Computed values

At the r²SCAN + SOC level, holes in Ag2SiS3 in P21/c shows a (S²σ/τ)_max at T = 300 K of 8.5 ×10¹⁰ W/(m K² s), a (S²σ/τ)_max at T = 600 K of 13 ×10¹⁰ W/(m K² s) and a (S²σ/τ)_max at T = 900 K of 16 ×10¹⁰ W/(m K² s). At the r2SCAN level, La2Hf2O7 in Cmc21 shows a highest polar LO phonon frequency of 786 1/cm. According to PBEsol + SOC, α-tungsten has a Tc with μ* = 0.10 of 0.00 K and a Tc with μ* = 0.16 of 0.00 K. At the r²SCAN+U and HSE06 level, Mo1 O12 P3 Ti1 in R3c (remark: has imaginary modes) shows a high-frequency relative permittivity of 3.54, a real part of the refractive index of 1.88, a birefringence magnitude of 0.061, a reflectance R (hν < Eg) of 0.094, an optical polarizability of 25.2 Å³ per formula unit and a highest polar LO phonon frequency of 1263 1/cm.